Calculated properties

TiPd3Zn2 (P4/mmm), (101) surface, 11.0 Å film by HSE03 -> calculated band gap 0.00 eV
AuAgSb (F-43m, #216), neutral Sb vacancy, cell size N_atoms = 24 by HSE06 -> density of states within about 0.4 eV of the Fermi energy 0.324 states/eV per atom
Co4Pt3 (100) (I4/mmm, #139), film 5.3 angstroms in thickness by r²SCAN -> density of states within about 0.2 eV of the Fermi energy 0.864 states/eV per atom, electron spin polarization in an energy window around E_F -61.39 %, highest spin moment of any atom 2.185 Bohr magnetons
InGaAs2 (I-42m), neutral As-on-Ga antisite (site 1 of 2), 32-atom cell, from the pure elements by r2SCAN-L (remark: doubtful: it includes the strain energy of another functional's geometry) -> ΔE_f 2.19 eV